Computed values

compound & space group & case & theory & remark & result \\
\hline
orthorhombic Cs2AuAs & Cmcm & - & LDA & - & electron effective mass m* 0.43 m0 \\
orthorhombic GeSSe & I212121 & - & HSE06 & - & mean atomic volume 27 Å^3/atom \\
cubic Rb3SbSe4 & I-43m & - & PET-OMAD-S (machine-learned potential) & without LO-TO splitting & ω_max(Γ) 234 1/cm \\
monoclinic Au2Ga2Te3Se & C2 & -1.2% biaxial strain in the (001) plane & SevenNet-l3i5 (machine-learned potential) & without LO-TO splitting & ω_max(Γ) 189 1/cm \\